Simulation summary

When Mo2CrN in P63/mmc is calculated with AM05, the density of states within about 0.2 eV of the Fermi level is 1.067 states/eV per atom, the spin polarisation near the Fermi level is -13.95 % and the largest spin moment on one atom is 1.131 μB.

When Co4CuAl5 in R-3m is calculated with TPSS, the density of states within about 0.2 eV of the Fermi level is 0.558 states/eV per atom.

We ran PBEsol on CuHfF6 in R-3 and found that its density of states within about 0.2 eV of the Fermi level is 0.529 states/eV per atom, its spin polarisation near the Fermi level is -100 % and its largest spin moment on one atom is 0.779 μB.

We ran r2SCAN+rVV10 on BiBr2I in P63/mmc (remark: doubtful) and found that its density of states within about 0.2 eV of the Fermi level is 0.834 states/eV per atom.

We ran LAK on ScBiS in P4/nmm (remark: doubtful: the k-mesh, or the interpolation on it, may be too coarse) and found that its density of states within about 0.2 eV of the Fermi level is 0.104 states/eV per atom.

When Ni5Si in P-62m (on the lattice of Cu5Si) is calculated with PBEsol, the density of states within about 0.2 eV of the Fermi level is 1.481 states/eV per atom.

We ran optB86b-vdW on BaAg2Ge3 in P6/mmm and found that its density of states within about 0.2 eV of the Fermi level is 0.436 states/eV per atom.

When L12 Mn3Ge (+0.8% biaxial strain in the (111) plane) is calculated with r2SCAN (remark: doubtful), the density of states within about 0.2 eV of the Fermi level is 0.658 states/eV per atom.